Computed values

Compound  System  Method  Remark  Result
aminated monoclinic HfO2(001), with 3.8 bridging NH2 and 3.8 bridging OH per nm²  reaction C6H6N* + H* → aniline at a full inhibitor layer of aniline (bound by aniline + NH2* → C6H6N* + NH3; 3.8 per nm²), 1.06 nm² cell  ωB97M-V//r²SCAN+rVV10  r2SCAN+rVV10 missed its lab check on layers' densities and losses; the slab has a lower form  activation barrier 0.93 eV; reaction energy (to the adsorbed products) -0.03 eV; reaction energy (to the separated products) 1.82 eV; desorption energy of the gaseous product 1.85 eV
bare C54-phase TiSi₂(001)  reaction C2H5O* → C2H5* + O* at a full inhibitor layer of ethanol (bound by EtOH → C2H5O* + H*; 5.1 per nm²), A = 1.57 nm² per cell  rev-vdW-DF2//r²SCAN+rVV10  r2SCAN+rVV10 missed its lab check on layers' densities and losses; a lower path may exist; other bonds change too; the slab has a lower form  activation barrier 1.68 eV
amorphous MoO3 with 4.1 OH per nm² (a model of molybdenum's native oxide), carrying the product of O-H* + MoO2(acac)2 → O-MoO2(acac)* + Hacac  reaction MoO2(acac)* + H2 → (MoO2(acac)·H2)* (with its H-H bond parted), A = 1.46 nm² per cell  HSE06-D3(BJ)//r²SCAN+rVV10  not checked against measurements; from a constrained structure, not a true saddle; one patch of a glass that a learned potential made; the precursor's own reaction is doubtful  activation barrier (from the adsorbed state) 1.83 eV; transition-state energy (relative to the separated reactants) 1.72 eV
clean iridium (111) surface  reaction Ru(EtCp)2 → Ru(EtCp)* + EtCp* (Ru(EtCp)2 = bis(ethylcyclopentadienyl)ruthenium), A = 1.02 nm² per cell  RPBE//r²SCAN+rVV10  r2SCAN+rVV10 missed its lab check on barriers; a higher saddle may lie on the way; crowded by its periodic images; the adsorbed molecule has a nearly broken bond  activation barrier (from the adsorbed state) 0.57 eV